Computed values

According to HSE06 on r²SCAN geometries, an O atom (bonded to 3 Ga; 3.47 Å from the defect) at an O vacancy holding two H (charge 0; as two H on metals; the missing O was bonded to 2 Ga and 2 Zn; nearest metals Zn at 1.7 Å, Ga at 2.0 Å, Ga at 2.2 Å, Zn at 2.4 Å and Zn at 3.5 Å) in amorphous GaZnO_x (Ga/Zn = 2/1) (remark: such values missed their lab check; a learned potential made the glass) has a ¹⁷O quadrupole coupling C_Q (eQV_zz/h) of 4.82 MHz.
According to DFT (r2SCAN), an O atom (bonded to 2 In and 2 Ga; 3.18 Å from the defect) at an O vacancy holding one H (charge -1; as H on metal; the missing O was bonded to 3 Ga; nearest metals Ga at 1.6 Å, In at 2.2 Å, Ga at 2.3 Å, Ga at 2.9 Å and Ga at 3.4 Å) in amorphous InGaO_x (In/Ga = 1/2) (remark: such values missed their lab check; a learned potential made the glass; metals trap two of the electrons, and in HSE06 such forms are almost never as stable as charge +1) has a ¹⁷O quadrupole coupling C_Q (eQV_zz/h) of 1.70 MHz and an EFG tensor asymmetry of 0.77.
According to LAK on r²SCAN geometries, an O atom (bonded to 3 In and 1 Ga at 1.93 to 2.27 Å) in amorphous InGaO_x (In/Ga = 2/1) (pristine, quenched model 8) (remark: such values missed their lab check; a learned potential made the glass) has a ¹⁷O quadrupole coupling C_Q (eQV_zz/h) of -2.29 MHz.
According to HSE06 on r²SCAN geometries, an O atom (bonded to 1 In and 3 Zn; 2.59 Å from the defect) at interstitial H (charge -1; as H on metal; nearest metals Zn at 1.7 Å, Zn at 1.7 Å, Zn at 2.6 Å, In at 2.6 Å and In at 3.3 Å) in amorphous InZnO_x (In/Zn = 1/5) (remark: such values missed their lab check; a learned potential made the glass; usually not the lowest form at this charge) has a ¹⁷O quadrupole coupling C_Q (eQV_zz/h) of -2.93 MHz.
At the LAK on r²SCAN geometries level, an O atom (bonded to 2 In and 2 Zn at 2.00 to 2.50 Å) in amorphous In-Zn oxide (In:Zn = 5:1) (defect-free, quenched sample 7) (remark: such values missed their lab check; a learned potential made the glass) shows a ¹⁷O quadrupole coupling C_Q (eQV_zz/h) of 2.52 MHz.
According to DFT (r2SCAN), an O atom (bonded to 3 Ga; 2.82 Å from the defect) at an O vacancy (charge 0; the missing O was bonded to 1 In and 2 Ga; nearest metals In at 1.2 Å, Ga at 1.6 Å, Ga at 3.2 Å, Ga at 3.3 Å and Ga at 3.4 Å) in non-crystalline In–Ga–Zn oxide with [In]:[Ga]:[Zn] = 1:4:1 (remark: such values missed their lab check; a learned potential made the glass; includes a lasting rearrangement of the glass) has a ¹⁷O quadrupole coupling C_Q (eQV_zz/h) of 5.77 MHz and an EFG tensor asymmetry of 0.36.
According to HSE06 on r²SCAN geometries, an O atom (bonded to 3 Ga; 2.61 Å from the defect) at an O vacancy holding one H (charge -1; as H on metal; the missing O was bonded to 3 Ga; nearest metals Ga at 1.9 Å, Ga at 2.0 Å, Ga at 2.5 Å, Ga at 2.9 Å and Zn at 3.0 Å) in amorphous GaZnO_x (Ga/Zn = 5/1) (remark: such values missed their lab check; a learned potential made the glass; metals trap two of the electrons; includes a lasting rearrangement of the glass; the sign means little, as η is near 1) has a ¹⁷O quadrupole coupling C_Q (eQV_zz/h) of 4.38 MHz.
At the LAK on r²SCAN geometries level, an O atom (bonded to 2 In, 1 Ga and 1 Zn; 2.97 Å from the defect) at an O vacancy with one H 3.0 Å away (charge -1; as H on metal; the missing O was bonded to 1 Ga and 2 Zn; the metals nearest to the vacant site are Ga at 1.6 Å, Zn at 1.7 Å, Zn at 2.0 Å, Zn at 3.0 Å and Zn at 3.2 Å) in non-crystalline In–Ga–Zn oxide with [In]:[Ga]:[Zn] = 5:1:3 (remark: such values missed their lab check; a learned potential made the glass; it may ionize in a larger cell; metals trap two of the electrons, and in HSE06 such forms are almost never as stable as charge +1) shows a ¹⁷O quadrupole coupling C_Q (eQV_zz/h) of 2.02 MHz.
According to LAK on r²SCAN geometries, an O atom (bonded to 3 Ga; 3.45 Å from the defect) at an O vacancy (charge 0; the missing O was bonded to 3 Ga; nearest metals Ga at 1.7 Å, Ga at 1.7 Å, Ga at 2.1 Å, Ga at 3.1 Å and Ga at 3.2 Å) in amorphous Ga2O3 (remark: such values missed their lab check; a learned potential made the glass) has a ¹⁷O quadrupole coupling C_Q (eQV_zz/h) of 5.13 MHz.
According to DFT (r2SCAN), an O atom (neighbours Ga at 1.83 Å (which has 4 O), Ga at 1.85 Å (4 O), Zn at 2.01 Å (3 O); 3.2 Å from the defect) at an O vacancy holding one H (charge +1; as H on metal; the missing O was bonded to 2 Ga and 1 Zn; nearest metals Ga at 1.6 Å, Ga at 2.0 Å, Zn at 2.5 Å, Zn at 3.1 Å and Zn at 3.3 Å) in amorphous Ga-Zn oxide (Ga:Zn = 1:1) (remark: such values missed their lab check; a learned potential made the glass) has a ¹⁷O quadrupole coupling C_Q (eQV_zz/h) of 5.90 MHz and an EFG tensor asymmetry of 0.53.
According to LAK on r²SCAN geometries, an O atom (bonded to 2 Ga and 1 Zn; 1.84 Å from the defect) at interstitial H (charge -1; as a hydroxyl; nearest metals Zn at 2.3 Å, Ga at 2.5 Å, In at 2.7 Å, In at 3.0 Å and Ga at 3.1 Å) in amorphous In-Ga-Zn oxide (In:Ga:Zn = 2:3:1) (remark: such values missed their lab check; a learned potential made the glass; it may ionize in a larger cell; metals trap two of the electrons, and in HSE06 such forms are almost never as stable as charge +1; includes a lasting rearrangement of the glass) has a ¹⁷O quadrupole coupling C_Q (eQV_zz/h) of -4.84 MHz.
According to LAK on r²SCAN geometries, an O atom (bonded to 2 Ga and 1 Zn at 1.85 to 1.97 Å) in amorphous GaZnO_x (Ga/Zn = 1/5) (pristine, quenched model 5) (remark: such values missed their lab check; a learned potential made the glass) has a ¹⁷O quadrupole coupling C_Q (eQV_zz/h) of 5.11 MHz.
At the HSE06 on r²SCAN geometries level, an O atom (bonded to 4 In; 2.91 Å from the defect) at an O vacancy holding two H (charge 0; as two H on metals; the missing O was bonded to 4 In; nearest metals In at 1.7 Å, In at 2.4 Å, In at 2.4 Å, In at 2.8 Å and Zn at 3.7 Å) in amorphous InZnO_x (In/Zn = 2/1) (remark: such values missed their lab check; a learned potential made the glass; includes a lasting rearrangement of the glass) shows a ¹⁷O quadrupole coupling C_Q (eQV_zz/h) of 2.93 MHz.
According to HSE06 on r²SCAN geometries, an O atom (bonded to 3 In and 1 Zn; 3.38 Å from the defect) at interstitial H (charge -1; as H on metal; nearest metals Zn at 1.6 Å, In at 2.3 Å, In at 2.6 Å, Zn at 3.7 Å and Ga at 3.7 Å) in non-crystalline In–Ga–Zn oxide with [In]:[Ga]:[Zn] = 3:1:1 (remark: such values missed their lab check; a learned potential made the glass; usually not the lowest form at this charge; includes a lasting rearrangement of the glass) has a ¹⁷O quadrupole coupling C_Q (eQV_zz/h) of -2.28 MHz.
At the DFT (r2SCAN) level, an O atom (bonded to 1 In and 2 Ga; 2.75 Å from the defect) at interstitial H (charge +1; as a hydroxyl; nearest metals Ga at 2.2 Å, Ga at 2.5 Å, In at 2.6 Å, Ga at 2.8 Å and Ga at 3.0 Å) in amorphous In-Ga oxide (In:Ga = 1:5) (remark: such values missed their lab check; a learned potential made the glass) shows a ¹⁷O quadrupole coupling C_Q (eQV_zz/h) of -1.58 MHz and an EFG tensor asymmetry of 0.53.
According to HSE06 on r²SCAN geometries, an O atom (bonded to 4 In; 3.25 Å from the defect) at an O vacancy with one H 3.1 Å away (charge -1; as H on metal; the missing O was bonded to 4 In; the metals nearest to the vacant site are In at 1.7 Å, In at 1.9 Å, In at 2.2 Å, In at 3.1 Å and In at 3.7 Å) in amorphous In-Ga-Zn oxide (In:Ga:Zn = 10:1:1) (remark: such values missed their lab check; a learned potential made the glass; it may ionize in a larger cell; metals trap two of the electrons, and in HSE06 such forms are almost never as stable as charge +1) has a ¹⁷O quadrupole coupling C_Q (eQV_zz/h) of -2.07 MHz.
According to DFT (r2SCAN), an O atom (bonded to 3 Ga and 1 Zn; 3.48 Å from the defect) at interstitial H (charge +1; as a hydroxyl; nearest metals Zn at 2.3 Å, Zn at 2.4 Å, Ga at 2.5 Å, Zn at 2.8 Å and Zn at 3.0 Å) in amorphous Ga-Zn oxide (Ga:Zn = 1:2) (remark: such values missed their lab check; a learned potential made the glass) has a ¹⁷O quadrupole coupling C_Q (eQV_zz/h) of 2.40 MHz and an EFG tensor asymmetry of 0.12.
According to LAK on r²SCAN geometries, an O atom (bonded to 2 In and 1 Ga; 3.17 Å from the defect) at an O vacancy holding one H (charge -1; as H on metal; the missing O was bonded to 2 In, 1 Ga and 1 Zn; nearest metals In at 1.8 Å, In at 2.2 Å, Ga at 2.4 Å, Zn at 2.8 Å and Zn at 3.4 Å) in non-crystalline In–Ga–Zn oxide with [In]:[Ga]:[Zn] = 2:1:3 (remark: such values missed their lab check; a learned potential made the glass; it may ionize in a larger cell; metals trap two of the electrons, and in HSE06 such forms are almost never as stable as charge +1; includes a lasting rearrangement of the glass) has a ¹⁷O quadrupole coupling C_Q (eQV_zz/h) of 4.87 MHz.
According to LAK on r²SCAN geometries, an O atom (bonded to 2 In and 1 Ga; 3.20 Å from the defect) at an O vacancy (charge 0; the missing O was bonded to 3 In and 1 Ga; nearest metals In at 1.6 Å, In at 2.0 Å, Ga at 2.4 Å, In at 2.4 Å and In at 3.7 Å) in amorphous InGaO_x (In/Ga = 1/1) (remark: such values missed their lab check; a learned potential made the glass) has a ¹⁷O quadrupole coupling C_Q (eQV_zz/h) of 4.09 MHz.
At the LAK on r²SCAN geometries level, an O atom (bonded to 1 In, 1 Ga and 2 Zn; 3.19 Å from the defect) at interstitial H (charge -1; as H on metal; nearest metals Zn at 1.7 Å, Zn at 1.8 Å, Zn at 1.9 Å, Zn at 2.4 Å and Ga at 3.1 Å) in non-crystalline In–Ga–Zn oxide with [In]:[Ga]:[Zn] = 1:3:6 (remark: such values missed their lab check; a learned potential made the glass; usually not the lowest form at this charge; includes a lasting rearrangement of the glass) shows a ¹⁷O quadrupole coupling C_Q (eQV_zz/h) of 2.09 MHz.
At the DFT (r2SCAN) level, an O atom (bonded to 4 Zn; 3.86 Å from the defect) at an O vacancy (charge 0; the missing O was bonded to 1 In, 1 Ga and 2 Zn; nearest metals Ga at 1.4 Å, Zn at 1.6 Å, Zn at 1.7 Å, In at 2.7 Å and Zn at 3.3 Å) in amorphous In-Ga-Zn oxide (In:Ga:Zn = 5:1:6) (remark: such values missed their lab check; a learned potential made the glass; the sign means little, as η is near 1) shows a ¹⁷O quadrupole coupling C_Q (eQV_zz/h) of 1.52 MHz and an EFG tensor asymmetry of 0.90.
According to LAK on r²SCAN geometries, an O atom (bonded to 2 In and 2 Zn; to 2 In and 3 Zn without the defect; 3.80 Å from the defect) at interstitial H (charge -1; as H on metal; nearest metals Zn at 1.7 Å, In at 1.9 Å, Zn at 2.9 Å, Zn at 3.3 Å and Zn at 3.4 Å) in amorphous InZnO_x (In/Zn = 1/1) (remark: such values missed their lab check; a learned potential made the glass; usually not the lowest form at this charge; includes a lasting rearrangement of the glass) has a ¹⁷O quadrupole coupling C_Q (eQV_zz/h) of 1.83 MHz.
According to LAK on r²SCAN geometries, an O atom (bonded to 1 In and 3 Zn; 2.94 Å from the defect) at interstitial H (charge -1; as H on metal; nearest metals In at 1.8 Å, Zn at 2.5 Å, Zn at 2.6 Å, Zn at 2.7 Å and Zn at 3.2 Å) in amorphous InZnO_x (In/Zn = 1/3) (remark: such values missed their lab check; a learned potential made the glass; usually not the lowest form at this charge) has a ¹⁷O quadrupole coupling C_Q (eQV_zz/h) of -2.17 MHz.
At the HSE06 on r²SCAN geometries level, an O atom (bonded to 1 In, 1 Ga and 1 Zn; 3.33 Å from the defect) at an O vacancy holding one H (charge -1; as H on metal; the missing O was bonded to 1 Ga and 2 Zn; nearest metals Zn at 1.6 Å, Ga at 1.7 Å, Zn at 2.1 Å, Zn at 3.2 Å and Ga at 3.3 Å) in amorphous In-Ga-Zn oxide (In:Ga:Zn = 1:1:2) (remark: such values missed their lab check; a learned potential made the glass; it may ionize in a larger cell; metals trap two of the electrons, and in HSE06 such forms are almost never as stable as charge +1; the sign means little, as η is near 1) shows a ¹⁷O quadrupole coupling C_Q (eQV_zz/h) of -5.05 MHz.
According to HSE06 on r²SCAN geometries, an O atom (bonded to 1 In, 1 Ga and 2 Zn; 2.90 Å from the defect) at an O vacancy holding one H (charge +1; as H on metal; the missing O was bonded to 1 In, 1 Ga and 1 Zn; nearest metals Ga at 1.9 Å, Zn at 1.9 Å, In at 2.2 Å, Ga at 3.5 Å and Ga at 3.5 Å) in melt-quenched amorphous InGaZnO4 (quench rate 3 K/ps) (remark: such values missed their lab check; a learned potential made the glass) has a ¹⁷O quadrupole coupling C_Q (eQV_zz/h) of -1.30 MHz.
At the LAK on r²SCAN geometries level, an O atom (bonded to 1 In and 3 Zn; 3.47 Å from the defect) (the lower in coupling of 2 such) at an O vacancy with one H 4.2 Å away (charge -1; as H on metal; the missing O was bonded to 2 In and 2 Zn; the metals nearest to the vacant site are In at 1.6 Å, Zn at 2.0 Å, Zn at 2.5 Å, In at 3.1 Å and Zn at 3.3 Å) in amorphous InZnO_x (In/Zn = 1/2) (remark: such values missed their lab check; a learned potential made the glass; it may ionize in a larger cell; metals trap two of the electrons, and in HSE06 such forms are almost never as stable as charge +1) shows a ¹⁷O quadrupole coupling C_Q (eQV_zz/h) of -2.63 MHz.
At the HSE06 on r²SCAN geometries level, an O atom (bonded to 4 In; to 5 In without the defect; 2.74 Å from the defect) at an O vacancy holding one H (charge +1; as H on metal; the missing O was bonded to 3 In and 1 Ga; nearest metals Ga at 1.8 Å, In at 2.2 Å, In at 2.3 Å, In at 2.8 Å and Ga at 3.4 Å) in amorphous InGaO_x (In/Ga = 3/1) (remark: such values missed their lab check; a learned potential made the glass) shows a ¹⁷O quadrupole coupling C_Q (eQV_zz/h) of -2.01 MHz.
According to DFT (r2SCAN), an O atom (bonded to 3 In; 3.46 Å from the defect) at two interstitial H from a split H2 (charge 0; as one H on metal and a hydroxyl; the metals nearest to either H are In at 1.7 Å, In at 2.7 Å, In at 2.8 Å, In at 2.9 Å and In at 3.2 Å) in In2O3 in the amorphous state (remark: such values missed their lab check; a learned potential made the glass; includes a lasting rearrangement of the glass) has a ¹⁷O quadrupole coupling C_Q (eQV_zz/h) of 6.37 MHz and an EFG tensor asymmetry of 0.36.
According to LAK on r²SCAN geometries, an O atom (bonded to 3 In and 1 Ga; to 2 In and 1 Ga without the defect; 2.51 Å from the defect) at an O vacancy with one H 6.8 Å away (charge +1; as H on metal; the missing O was bonded to 2 In, 1 Ga and 1 Zn; the metals nearest to the vacant site are Zn at 1.9 Å, In at 1.9 Å, Ga at 2.3 Å, In at 2.5 Å and In at 3.4 Å) in non-crystalline In–Ga–Zn oxide with [In]:[Ga]:[Zn] = 3:2:1 (remark: such values missed their lab check; a learned potential made the glass; includes a lasting rearrangement of the glass) has a ¹⁷O quadrupole coupling C_Q (eQV_zz/h) of 0.97 MHz.
At the DFT (r2SCAN) level, an O atom (bonded to 2 In, 1 Ga and 1 Zn; 3.35 Å from the defect) at two interstitial H from a split H2 (charge 0; as one H on metal and a hydroxyl; the metals nearest to either H are In at 1.8 Å, In at 2.6 Å, In at 2.6 Å, In at 2.6 Å and In at 2.7 Å) in amorphous In-Ga-Zn oxide (In:Ga:Zn = 4:1:1) (remark: such values missed their lab check; a learned potential made the glass) shows a ¹⁷O quadrupole coupling C_Q (eQV_zz/h) of 1.79 MHz and an EFG tensor asymmetry of 0.32.